Computed values

LuS4V in C2/c, no. 15, in the LuNbS4 lattice | PBEsol+DMFT | largest lasting moment of a d shell in the paramagnet: 0.070 μB | largest instantaneous moment of a d shell: 1.733 μB
BaSrZn$_{4}$O$_{6}$ in C2/m, #12 | rigid-ion Morse (force field) | volume: 12.5 Å³/atom
Li2CdPbBr6 in R3 | DFT (PBEsol) (remark: without LO-TO splitting) | highest zone-center phonon: 240 cm-1
LaPdIn$_{2}$ in Fm$\bar{3}$m, #225 | MS2 | density of states within about 0.4 eV of the Fermi level: 0.485 states/eV per atom
Rb$_{2}$KInBr$_{4}$ in P2/m, #10, uniaxially strained by +2% along [001], zero transverse strain | hybrid DFT (HSE06) | calculated smallest direct gap: 4.007 eV
AgInGe2O6 in R3 | DFT (r2SCAN) | volume: 10.5 Å³/atom
CuAl$_{3}$Ga$_{2}$O$_{8}$ in Imm2, #44 | DFT (PBEsol) | transverse speed of sound in a polycrystal: 3.951 km/s | elastic Debye temperature: 618.1 K
HfTaSi in Fmmm, #69 | DFT-LDA | formation energy: -0.69 eV/atom